Computed values

1. La2Mg4NiAu [Amm2]: r2SCAN meta-GGA reflectance at 450 nm 61 %, reflectance at 550 nm 64 %, reflectance at 633 nm 63 %, reflectance at 650 nm 63 %
2. SrPS₄ [#2]: r²SCAN+rVV10 valence-band separation E_v1 − E_v2 0.39 eV